Simulation summary

transition-state theory on r2SCAN+rVV10 gives the reaction [C4H10O3P]* + Ru(dmbd)(CO)3 → [C4H10O3P]Ru(dmbd)(CO)2* + CO (Ru(dmbd)(CO)3 = tricarbonyl(2,3-dimethylbutadiene)ruthenium) at a full inhibitor layer of butylphosphonic acid (bound by BuPO3H2 + OH* → PC4H10O3* + H2O; 3.4 per nm²) on a-SiO₂ with a surface OH coverage of 4.1 per nm² (1.45 nm² cell, gas at 10 Pa) (remark: not checked against measurements; an unconfirmed saddle; one patch of a glass that a learned potential made; the slab has a lower form; with estimated vibrations) a lg(r_net / s⁻¹) per site, competing pathways excluded, T = 150 °C of -11.7, a lg(r_net / s⁻¹) per site, competing pathways excluded, T = 250 °C of -9.7 and a lg(r_net / s⁻¹) per site, competing pathways excluded, T = 350 °C of -8.3.

transition-state theory on ωB97M-V//r2SCAN+rVV10 predicts that the reaction SiH3Me → SiH2Me* + H* (opening one of the surface's Si-Si bonds; SiH3Me = methylsilane) on Si(100)-(2×1) with two Cl per dimer, one on each dimer atom (1.18 nm² cell, gas at 10 Pa) (remark: r2SCAN+rVV10 missed its lab check on sticking probabilities; a higher saddle may lie on the way; the product can fall back, so it assumes a further step that takes 1 s; with estimated vibrations) has a lg(r_net / s⁻¹) per site, competing pathways excluded, T = 150 °C of -25.1, a lg(r_net / s⁻¹) per site, competing pathways excluded, T = 250 °C of -20.2, a lg(r_net / s⁻¹) per site, competing pathways excluded, T = 350 °C of -17.9 and a lg(r_net / s⁻¹) per site, competing pathways excluded, T = 450 °C of -17.1.

transition-state theory on optB88-vdW//r2SCAN+rVV10 gives the reaction HfCl4 → HfCl3* + Cl* at a full inhibitor layer of CF3COOH (bound by CF3COOH → C2O2F3* + ½ H2; 6.3 per nm²), less one molecule per cell, on bare Ru(0001) (1.57 nm² cell, gas at 10 Pa) (remark: not checked against measurements; from a constrained structure, not a true saddle; includes a rearrangement of the surface; the inhibitors move aside, over an unknown barrier; the top may be a constrained point on the way into the layer; with estimated vibrations) a lg(r_net / s⁻¹) per site, competing pathways excluded, T = 150 °C of -7.7, a lg(r_net / s⁻¹) per site, competing pathways excluded, T = 250 °C of -6.2 and a lg(r_net / s⁻¹) per site, competing pathways excluded, T = 350 °C of -6.1.

transition-state theory on rev-vdW-DF2//r2SCAN+rVV10 predicts that the reaction N-H* + MoO2(acac)2 → N-MoO2(acac)* + Hacac (MoO2(acac)2 = bis(acetylacetonato)dioxomolybdenum) at a full inhibitor layer of acetylacetone (enol) (bound by Hacac + NH2* → C5H7O2* + NH3; 3.4 per nm²), less one molecule per cell, on amorphous Si₃N₄ surface with 4.3 NH₂ nm⁻² and 4.3 NH nm⁻² (1.16 nm² cell, gas at 10 Pa) (remark: not checked against measurements; crowded by its periodic images; its edge-sharing tetrahedra may be unusually reactive; one patch of a glass that a learned potential made; the slab has a lower form; with estimated vibrations) has a lg(r_net / s⁻¹) per site, competing pathways excluded, T = 150 °C of -17.2, a lg(r_net / s⁻¹) per site, competing pathways excluded, T = 250 °C of -14.5 and a lg(r_net / s⁻¹) per site, competing pathways excluded, T = 350 °C of -12.6.

transition-state theory on optB88-vdW//r2SCAN+rVV10 gives the reaction O-H* + MoCl5 → O-MoCl4* + HCl at a full inhibitor layer of butanethiol (bound by BuSH + OH* → C4H9S* + H2O; 5.6 per nm²), less one molecule per cell, on Cu₂O(100) model of the Cu native oxide, with 5.6 bridging OH sites per nm² (1.43 nm² cell, gas at 10 Pa) (remark: not checked against measurements; with estimated vibrations) a lg(r_net / s⁻¹) per site, competing pathways excluded, T = 250 °C of 0.2, a lg(r_net / s⁻¹) per site, competing pathways excluded, T = 400 °C of -0.1 and a lg(r_net / s⁻¹) per site, competing pathways excluded, T = 550 °C of -0.2.

transition-state theory on optB88-vdW//r2SCAN+rVV10 gives the reaction Hf(OiPr)4 → C12H27HfO4* + H* (by C-H scission; Hf(OiPr)4 = tetraisopropoxohafnium) at a full inhibitor layer of acetic acid (bound by AcOH → C2H3O2* + ½ H2; 7.4 per nm²) on clean tungsten (110) surface (1.48 nm² cell, gas at 10 Pa) (remark: not checked against measurements; from a constrained structure, not a true saddle; the final products' energy is unknown; the inhibitors move aside, over an unknown barrier; with estimated vibrations) a lg(r_net / s⁻¹) per site, competing pathways excluded, T = 150 °C of -45.1, a lg(r_net / s⁻¹) per site, competing pathways excluded, T = 250 °C of -37.8 and a lg(r_net / s⁻¹) per site, competing pathways excluded, T = 350 °C of -32.7.

transition-state theory on optB88-vdW//r2SCAN+rVV10 predicts that the reaction RuCp2 → C10H9Ru* + H* (by C-H scission, with the H going to the surface's N; RuCp2 = bis(cyclopentadienyl)ruthenium) at a full inhibitor layer of butanethiol (bound by BuSH → C4H9S* + ½ H2; 5.6 per nm²) on bare TiN(100) slab (1.78 nm² cell, gas at 10 Pa) (remark: not checked against measurements; from a constrained structure, not a true saddle; the final products' energy is unknown; the inhibitors move aside, over an unknown barrier; the reference layer relaxed to a lower form; with estimated vibrations) has a lg(r_net / s⁻¹) per site, competing pathways excluded, T = 150 °C of -71.9, a lg(r_net / s⁻¹) per site, competing pathways excluded, T = 250 °C of -58.1 and a lg(r_net / s⁻¹) per site, competing pathways excluded, T = 350 °C of -48.7.

transition-state theory on rev-vdW-DF2//r2SCAN+rVV10 gives the reaction Ta(NMe2)5 → C10H29N5Ta* + H* (by C-H scission; Ta(NMe2)5 = pentakis(dimethylamido)tantalum) at a full inhibitor layer of acetic acid (bound by AcOH → C2H3O2* + ½ H2; 6.7 per nm²), less one molecule per cell, on bare Cu(111) (1.48 nm² cell, gas at 10 Pa) (remark: not checked against measurements; assumes that the H is carried off; the inhibitors move aside, over an unknown barrier; with estimated vibrations) a lg(r_net / s⁻¹) per site, competing pathways excluded, T = 150 °C of -16.4, a lg(r_net / s⁻¹) per site, competing pathways excluded, T = 250 °C of -13.6 and a lg(r_net / s⁻¹) per site, competing pathways excluded, T = 350 °C of -11.7.